Compound & Case & Theory & Remark & Result \\
\hline
reaction [Ga(C2O4)(H2O)4]⁺(aq) ⇌ [Ga(C2O4)(OH)(H2O)3](aq) + H⁺(aq) & ligand, in any protonation state: oxalate & r²SCAN-D4/SMD//B3LYP-D4 with no outer waters and a literature proton hydration energy & the same calculation in ωB97M-V/SMD missed its lab check; the method's mean absolute error on like measurements is 4.0 log units & −log₁₀ Ka (T = 25 °C) -0.4 \\
aqueous equilibrium C3H12N2²⁺ ⇌ C3H11N2⁺ + H⁺ & ligand, in any protonation state: 1,3-diaminopropane & ωB97M-V/SMD//B3LYP-D4 with no outer waters and a literature proton hydration energy & this method missed its lab check; the method's mean absolute error on like measurements is 3.0 log units & −log₁₀ Ka (T = 25 °C) 5.2; standard reaction free energy ΔG° at 25 °C 29.8 kJ/mol \\
the aqueous equilibrium [Cu(C2H3O2)(H2O)5]⁺ ⇌ [Cu(C2H3O2)(OH)(H2O)3] + H2O + H⁺ & ligand, in any protonation state: acetate & LC-ωPBE-D3(BJ)/SMD//B3LYP-D4 with no outer waters and a literature proton hydration energy & the same calculation in ωB97M-V/SMD missed its lab check; the method's mean absolute error on like measurements is 4.1 log units & −log₁₀ Ka (T = 25 °C) 7.1 \\
the aqueous equilibrium [Mo(OH)(H2O)5]²⁺ ⇌ [Mo(OH)2(H2O)4]⁺ + H⁺ & - & ωB97M-V/C-PCM//B3LYP-D4 with no outer waters and a literature proton hydration energy & the same calculation in ωB97M-V/SMD missed its lab check & −log₁₀ Ka (T = 25 °C) -1.8 \\